First-principles data

Calculations on a parallel bilayer of H-WTe2 on GaS with its upper layer shifted 1/6 of the cell's long diagonal from AbbA AbA stacking (sites lettered from the bottom, anions in capitals, strained to a common lattice, AbbA BcB is at 1/3) with r2SCAN+rVV10 (remark: not checked against measurements) yield an energy relative to AbbA BcB stacking of 36.59 meV per unit cell, an interlayer spacing between the facing atomic planes of 3.780 Å and an electrostatic potential step (vacuum above minus below) of -19.7 mV.
With r2SCAN on r2SCAN+rVV10 geometries, we obtain for an N atom (in C6H18N3Ti; bonded to 2 C and Ti; accepting an H bond from O; one of 3 alike) of the adsorbed product of the step O-H* + Ti(NMe2)4 → O-Ti(NMe2)3* + HNMe2 on hexagonal La₂O₃(0001) hydroxylated to 10.0 OH groups/nm² (surface concentration Γ = 0.83 nm⁻²) (remark: one of several forms of this termination; the surface is metastable, as it has a lower form; the product may have lower forms; a little less sure, as it converged slowly) a Bader charge of N (with the core hole, counting its charge) of -1.20 e and an adsorbate's gain of Bader electrons with the core hole (which overstates the charge transfer) of 0.20.
With r2SCAN+rVV10 with HSE06 band edges, we obtain for Cl on Sb's site in Al4Sb3As in P-43m (an ordered alloy) a highest stable charge of 2 e and a lowest stable charge of 0.00 e.
With HSE06 on r2SCAN geometries, we obtain for an O atom (bonded to 4 In; 3.03 Å from the defect) at an O vacancy holding one H (charge +1; as H on metal; the missing O was bonded to 3 In; nearest metals In at 2.0 Å, In at 2.3 Å, In at 2.3 Å, Zn at 3.0 Å and In at 3.4 Å) in a-In-Zn-O (cation ratio In:Zn = 5:1) (remark: such values missed their lab check; a learned potential made the glass) a quadrupole coupling C_Q of ¹⁷O of -2.28 MHz.